Q: What does DFT-HSE06 give for BaGe2 (P-3m1) (constrained to the BaSi2 lattice)?
A: The computed energy gap is 0.00 eV.
Experimentally, unstrained BaGe2 (orthorhombic, Pnma) has a band gap of 1.0 eV.